Computed values

compound; space group; experimental value; theory; remark; result
TaMnFeSi; F-43m; -; r²SCAN; -; ΔEf -0.31 eV/atom
BaPdIrO6; P312; -; r²SCAN; -; "unsigned on-site spin magnetic moment (Ir, w/ SOC) 0.96 Bohr magnetons; unsigned on-site spin magnetic moment (O, w/ SOC) 0.19 Bohr magnetons"
Tl2PaTaO8; Cmmm; -; r²SCAN; -; "formation energy relative to the convex hull 43 meV atom⁻¹; cohesive energy Ec 5.76 eV/atom; volumetric mass density 9.31 g/cm^3; ΔEf with SOC -2.310 eV/atom"
HfS2; P63/mmc; HfS2 (P-3m1): refractive index 2.49; r2SCAN+rVV10 shifted to the HSE06 gap; -; "no(589 nm) 3.08; c-axis refractive index at 589 nm 2.62"
ZrTaSi2As2; P4mm; -; r²SCAN; -; ρλ along the worst axis 67.9 ×10⁻¹⁶ Ω m²
La5Ru2Ge; I4/mcm; -; r²SCAN; -; "La 5d orbital occupancy per atom 2.1; band center ε_5d − EF of occupied La states -1.92 eV; La 4f orbital occupancy per atom 0.2; band center ε_4f − EF of occupied La states -1.45 eV; Ru 4d orbital occupancy per atom 7.4; band center ε_4d − EF of occupied Ru states -1.97 eV"
Pr(NH2SO3)3·2H2O; P-1; -; r2SCAN+rVV10; -; "hole mass mh at 2° off the b-axis 11 m_e; effective hole mass along a direction 23° from the a axis 48 m_e"
ScZr2P2; P4/mbm; -; r²SCAN; -; density of states at the Fermi level 0.45 per eV per atom
In2ZrBr6; P4/mnc; -; r2SCAN+rVV10 shifted to the HSE06 gap; -; "photon energy at which the direct absorption coefficient reaches 1 μm⁻¹ 3.16 eV; calculated E_onset − Eg 0.25 eV; photon energy at which the direct absorption coefficient reaches 10 μm⁻¹ 3.36 eV; 589 nm absorption coefficient due to k-conserving transitions 0.00 per μm; ideal solar conversion efficiency of a 0.5 micron thick PV cell without phonon-assisted absorption 3.7 %"
CrCo6Ga5; Cmmm; -; r²SCAN; -; "Cr 3d contribution to N(EF) in states per eV per Cr atom 0.97; Co 3d contribution to N(EF) in states per eV per Co atom 0.50; Ga 4s contribution to N(EF) in states per eV per Ga atom 0.017; Ga 4p contribution to N(EF) in states per eV per Ga atom 0.11"
HfFeBC; P4/nmm; -; r²SCAN; -; magnetic moment 0.00 μB per atom
MnNi2PdPt; P21/m; -; r²SCAN; -; average volume per atom 13.2 Å3/atom
CmCr2B6; Immm; -; r²SCAN; -; "ε2^inter(0.5 eV) 53; ε2^inter(0.75 eV) 39; ε2^inter(1 eV) 35; ε2^inter(1.25 eV) 27; ε2^inter(1.5 eV) 24; ε2^inter(2 eV) 16"
C5H6AgN3O3; P1; -; r2SCAN+rVV10; -; "mean Bader effective charge QB of Ag 0.64 e; mean Bader effective charge QB of C 0.29 e; mean Bader effective charge QB of O -0.57 e; mean Bader effective charge QB of N -0.55 e; mean Bader effective charge QB of H 0.21 e"
TlMnInBr6; P-31c; -; r2SCAN+U+rVV10; -; "electron effective mass in the ab plane 0.97 m_e; effective electron mass in the c direction 0.89 m_e"
Ni3CuZn2; P4/mmm; -; r²SCAN; elastically unstable; volumetric mass density 9.06 g/cm^3
HgZnGeS4; I-4; -; r²SCAN; -; "unsigned quadrupole coupling constant (QCC) of Ge 2.57 MHz; highest zero-field quadrupole resonance frequency of the Ge nuclei 0.429 MHz; zz component of the S electric-field-gradient tensor in its principal axis system 12.1 ×10²¹ V/m²; ηQ(S) 0.84; unsigned quadrupole coupling constant (QCC) of S 20.4 MHz; highest zero-field quadrupole resonance frequency of the S nuclei 11.3 MHz"
2H-PbI2; P-3m1; -; r2SCAN+SOC; -; "hole-band spin splitting 0.00 meV; valence-band spin-splitting strength αv 0.00 eV Å; conduction-band spin splitting 0.00 meV; spin-splitting parameter α of the conduction band 0.00 eV Å"
KNaOsBr6; P-31c; -; r2SCAN+rVV10; -; "shortest Os–Br distance 2.49 Å; shortest Na–Br distance 2.92 Å; shortest K–Br distance 3.20 Å"
RuRhIn2; P4/mmm; -; r²SCAN; -; "zz component of the Ru electric-field-gradient tensor in its principal axis system -3.30 ×10²¹ V/m²; ηQ(Ru) 0.00; unsigned quadrupole coupling constant (QCC) of Ru 36.7 MHz; highest zero-field quadrupole resonance frequency of the Ru nuclei 11.0 MHz; zz component of the Rh electric-field-gradient tensor in its principal axis system 2.02 ×10²¹ V/m²; ηQ(Rh) 0.00"
Na2Mn2TiS6; C2/m; -; r²SCAN; -; "unsigned quadrupole coupling constant (QCC) of Mn 5.06 MHz; highest zero-field quadrupole resonance frequency of the Mn nuclei 1.43 MHz; zz component of the Ti electric-field-gradient tensor in its principal axis system 3.77 ×10²¹ V/m²; ηQ(Ti) 0.21; unsigned quadrupole coupling constant (QCC) of Ti 22.5 MHz; highest zero-field quadrupole resonance frequency of the Ti nuclei 4.81 MHz"
CsPb(BF4)3; Cm; -; r²SCAN; -; "shortest B–F distance 1.37 Å; shortest Pb–F distance 2.45 Å; shortest Cs–F distance 2.95 Å"
Tl3Cu2MgF9; Pmm2; -; r2SCAN+U; -; average volume per atom 13.8 Å3/atom
MgGe2Te3; Immm; -; r2SCAN+rVV10; -; "effective electron mass in the c direction 0.15 m_e; me* along a 0.23 m_e; conduction-band effective mass along b 0.36 m_e"
HfMn6Sn6; P6/mmm; -; r²SCAN; -; "elastic tensor component C11 130 GPa; elastic tensor component C12 30.8 GPa; elastic tensor component C13 28.0 GPa; elastic tensor component C33 163 GPa; elastic tensor component C44 47.7 GPa"
ScCrO2Br2; Pmm2; -; r2SCAN+U+rVV10; -; "Sc 3d orbital occupancy per atom 1.3; scandium 3d band centre (filled states only, valence band top at zero) -3.52 eV; Cr 3d orbital occupancy per atom 4.2; chromium 3d band centre (filled states only, valence band top at zero) -2.64 eV; O 2p orbital occupancy per atom 5.0; oxygen 2p band centre (filled states only, valence band top at zero) -3.85 eV"
C3H10ClN3S; P-1; -; r2SCAN+rVV10; -; "formation energy relative to the convex hull 106 meV atom⁻¹; cohesive energy Ec 3.93 eV/atom; volumetric mass density 1.49 g/cm^3"
MnScInBr6; P312; -; r2SCAN+U+rVV10 shifted to the HSE06 gap; -; "RI (long-wavelength limit) 2.02; optical permittivity ε_opt 4.10; optical constant n at 589 nm 2.12; Δn(λ → ∞) 0.015; Δn(589 nm) 0.027; νd 12"
BiCu3O2(SeO3)2Cl; Pmmn; -; r2SCAN+rVV10; -; magnetic moment 0.20 μB per atom
ScZrSi2; Amm2; -; r²SCAN; -; mean interband ε″ (800–2500 nm) 25
SrMgZn2Ga; Imm2; -; r²SCAN; -; average volume per atom 21.9 Å3/atom
SrAgGaAl2; Imm2; -; r²SCAN; -; "CIE 1976 lightness 77; color coordinate a* -1; CIELAB b* -4; C* 4"